{"formula": "hexagonal MgLuZn", "sg": "P-62m", "xc": "BEEF-vdW", "cell volume per atom [Å^3/atom]": 22}